Calculated properties

detailed balance with unit sticking on r²SCAN+rVV10//rev-vdW-DF2 predicts that SiHBr3 on the silicon-terminated (021) surface of C49-phase TiSi2 (lattice parameters a < c < b) (remark: the same calculation in rev-vdW-DF2 missed its lab check on binding energies) has a log10 of the desorption rate constant in s⁻¹ (200 °C) of 12.9, a log10 of the desorption rate constant in s⁻¹ (300 °C) of 13.5 and a log10 of the desorption rate constant in s⁻¹ (400 °C) of 13.8.
detailed balance with unit sticking on rev-vdW-DF2 gives AlH2(hexafluoroacetylacetonate) adsorbed on Ru(0001) (hfac: hexafluoroacetylacetonate) (remark: this method missed its lab check on binding energies; some starts fell apart, so it may be short-lived) a log10 of the desorption rate constant in s⁻¹ (200 °C) of -21.0, a log10 of the desorption rate constant in s⁻¹ (300 °C) of -14.0 and a log10 of the desorption rate constant in s⁻¹ (400 °C) of -9.1.
detailed balance with unit sticking on optB88-vdW//rev-vdW-DF2 predicts that Hacac adsorbed on Ni/Si-terminated NiSi(111) (Hacac: acetylacetone (enol)) (remark: the same calculation in rev-vdW-DF2 missed its lab check on binding energies) has a log10 of the desorption rate constant in s⁻¹ (200 °C) of 2.0, a log10 of the desorption rate constant in s⁻¹ (300 °C) of 5.1 and a log10 of the desorption rate constant in s⁻¹ (400 °C) of 7.2.
detailed balance with unit sticking on optB88-vdW//rev-vdW-DF2 gives CH3F on Rh(111) (remark: the same calculation in rev-vdW-DF2 missed its lab check on binding energies) a log10 of the desorption rate constant in s⁻¹ (200 °C) of 11.6, a log10 of the desorption rate constant in s⁻¹ (300 °C) of 11.9 and a log10 of the desorption rate constant in s⁻¹ (400 °C) of 12.2.
detailed balance with unit sticking on rev-vdW-DF2 predicts that cyclo[CH2CH2CH2CH2CH2] adsorbate on the Ru/Si-terminated (110) facet of RuSi (CsCl type) (remark: this method missed its lab check on binding energies) has a log10 of the desorption rate constant in s⁻¹ (200 °C) of 10.6, a log10 of the desorption rate constant in s⁻¹ (300 °C) of 11.5 and a log10 of the desorption rate constant in s⁻¹ (400 °C) of 12.2.
detailed balance with unit sticking on rev-vdW-DF2 predicts that Ir(hfac)(CO)2 adsorbed on Ir(111) (hfac: hexafluoroacetylacetonate) (remark: this method missed its lab check on binding energies) has a log10 of the desorption rate constant in s⁻¹ (200 °C) of -10.7, a log10 of the desorption rate constant in s⁻¹ (300 °C) of -5.4 and a log10 of the desorption rate constant in s⁻¹ (400 °C) of -1.8.
detailed balance with unit sticking on optB88-vdW//rev-vdW-DF2 predicts that SiFI3(ads) on hex. MoSi2(10-11) (Si-term.) (remark: the same calculation in rev-vdW-DF2 missed its lab check on binding energies) has a log10 of the desorption rate constant in s⁻¹ (200 °C) of 9.3, a log10 of the desorption rate constant in s⁻¹ (300 °C) of 10.6 and a log10 of the desorption rate constant in s⁻¹ (400 °C) of 11.5.
detailed balance with unit sticking on rev-vdW-DF2 gives SiCl3CH3 adsorbed on Si-terminated ZrSi2(021) (axes c < a < b) (remark: this method missed its lab check on binding energies) a log10 of the desorption rate constant in s⁻¹ (200 °C) of 12.4, a log10 of the desorption rate constant in s⁻¹ (300 °C) of 12.9 and a log10 of the desorption rate constant in s⁻¹ (400 °C) of 13.3.
detailed balance with unit sticking on optB88-vdW//rev-vdW-DF2 gives CH3C(O)CHCO adsorbed on Cu(111) (remark: the same calculation in rev-vdW-DF2 missed its lab check on binding energies) a log10 of the desorption rate constant in s⁻¹ (200 °C) of 8.1, a log10 of the desorption rate constant in s⁻¹ (300 °C) of 9.8 and a log10 of the desorption rate constant in s⁻¹ (400 °C) of 11.0.
detailed balance with unit sticking on RPBE//rev-vdW-DF2 predicts that AlH2(N(CH3)2) adsorbed on Al-terminated Al3Ta(110) (remark: the same calculation in rev-vdW-DF2 missed its lab check on binding energies) has a log10 of the desorption rate constant in s⁻¹ (200 °C) of 2.3, a log10 of the desorption rate constant in s⁻¹ (300 °C) of 5.1 and a log10 of the desorption rate constant in s⁻¹ (400 °C) of 7.0.
detailed balance with unit sticking on RPBE//rev-vdW-DF2 gives acetylacetone (Hacac) adsorbed on the Mo(321) surface (Hacac: acetylacetone (enol)) (remark: the same calculation in rev-vdW-DF2 missed its lab check on binding energies) a log10 of the desorption rate constant in s⁻¹ (200 °C) of 4.3, a log10 of the desorption rate constant in s⁻¹ (300 °C) of 6.8 and a log10 of the desorption rate constant in s⁻¹ (400 °C) of 8.5.
detailed balance with unit sticking on optB88-vdW//rev-vdW-DF2 gives SiH3Cl adsorbed on the Si-terminated TiSi(210) surface (b < c < a) (remark: the same calculation in rev-vdW-DF2 missed its lab check on binding energies) a log10 of the desorption rate constant in s⁻¹ (200 °C) of 3.1, a log10 of the desorption rate constant in s⁻¹ (300 °C) of 5.5 and a log10 of the desorption rate constant in s⁻¹ (400 °C) of 7.2.
detailed balance with unit sticking on optB88-vdW//rev-vdW-DF2 predicts that SiCl3CH3 adsorbed on Si-terminated Mo3Si(110) (remark: the same calculation in rev-vdW-DF2 missed its lab check on binding energies) has a log10 of the desorption rate constant in s⁻¹ (200 °C) of 10.6, a log10 of the desorption rate constant in s⁻¹ (300 °C) of 11.5 and a log10 of the desorption rate constant in s⁻¹ (400 °C) of 12.1.
detailed balance with unit sticking on r²SCAN+rVV10//rev-vdW-DF2 gives Al(CH3CH(CH2)CH3)2Cl on Al/Ni-terminated NiAl(110) (remark: the same calculation in rev-vdW-DF2 missed its lab check on binding energies) a log10 of the desorption rate constant in s⁻¹ (200 °C) of 1.2, a log10 of the desorption rate constant in s⁻¹ (300 °C) of 4.2 and a log10 of the desorption rate constant in s⁻¹ (400 °C) of 6.3.
detailed balance with unit sticking on rev-vdW-DF2 predicts that Si2Cl6 on Si-terminated CoSi2(111) (remark: this method missed its lab check on binding energies) has a log10 of the desorption rate constant in s⁻¹ (200 °C) of 12.5, a log10 of the desorption rate constant in s⁻¹ (300 °C) of 13.2 and a log10 of the desorption rate constant in s⁻¹ (400 °C) of 13.7.
detailed balance with unit sticking on r²SCAN+rVV10//rev-vdW-DF2 gives ring-closed C(CH2CH3)(SiH3)CHCHCHCH adsorbed on the silicon-terminated (111) face of NiSi2 (remark: the same calculation in rev-vdW-DF2 missed its lab check on binding energies) a log10 of the desorption rate constant in s⁻¹ (200 °C) of 8.7, a log10 of the desorption rate constant in s⁻¹ (300 °C) of 10.4 and a log10 of the desorption rate constant in s⁻¹ (400 °C) of 11.6.